Compound  Space group  System  Theory  Remark  Result  observed
Hf3Si2  P4/mbm  -1% biaxial strain in the (001) plane  PET-OMat-S (machine-learned potential)  -  lowest zone-center optical phonon frequency (negative if imaginary) 98.35 cm⁻¹  -
hafnium tantalum nitride (HfTa2N)  P4/nmm  -  AM05  -  electronic density of states near the Fermi level (within about 0.2 eV) 0.652 states/eV per atom  -
calcium zinc oxide (CaZnO2)  P4/mmm  -  HSE  -  Voigt–Reuss–Hill shear modulus 51.77 GPa; Hill-averaged Young's modulus 135.9 GPa; elastic stiffness coefficient c11 264.9 GPa; elastic stiffness coefficient c12 200.9 GPa; elastic stiffness coefficient c13 12.25 GPa; elastic stiffness coefficient c33 192.9 GPa  -
lithium yttrium selenide (LiYSe2)  R3m  -  SG4  -  lowest zone-center optical phonon frequency (negative if imaginary) 116.4 cm⁻¹  -
scandium yttrium phosphide (ScY2P)  R-3m  -  TPSS  -  electronic density of states near the Fermi level (within about 0.2 eV) 1.492 states/eV per atom; mean Fermi velocity ⟨vF⟩ 1.810 10⁵ m/s  -
mercury telluride (HgTe)  Pmmn  -  GGA-PBEsol  -  bulk modulus K 18 GPa  HgTe (zincblende, F-43m): bulk modulus 43 GPa
CdNiOS  P4/nmm  -  GGA-PBEsol  -  E_form -0.52 eV per atom  -
intermetallic Mg3La3Zn2Al  P-62m  -  MS0  -  mean atomic volume 25.2 Å³ per atom  -
BiSbSe2Te  P21/m  at 3 GPa  HSE06+D3(BJ)  -  lowest zone-center optical phonon frequency (negative if imaginary) 43.48 cm⁻¹  -
copper tin oxide (CuSnO2)  P6_3/mmc  -  GGA-PBEsol  without LO-TO splitting  highest phonon wavenumber at q = 0 (without LO–TO splitting) 508 cm⁻¹  -
CoPt8  I4/mmm  -  EAM (force field)  -  mean atomic volume 14.6 Å³ per atom  -
intermetallic ZrCu2Sn  Fm-3m  -  GGA-PBEsol  -  E_form -0.21 eV per atom  -